Calculated properties

crystal	case	theory	remark	l = 0 component of the spin population in the atom's PAW augmentation sphere [electrons]	p-projected spin density integrated over the atomic PAW sphere [electrons]	d component of the site-projected spin magnetisation (PAW sphere) [electrons]
amorphous InGaZnO₄	In atom (neighbours O at 2.06, 2.10, 2.18, 2.21 and 2.24 Å; nearest metal Ga at 3.13 Å; 5.1 Å from the defect) at an O vacancy holding two H (charge +1; as one H on metal and a hydroxyl; the missing O was bonded to 1 In and 2 Ga; nearest metals Ga at 2.0 Å, Ga at 2.2 Å, In at 2.3 Å, Zn at 2.9 Å and Zn at 3.0 Å)	r2SCAN	a learned potential made the glass; it may ionize in a larger cell; this form is never the stable one in HSE06	0.010	0.003	0.000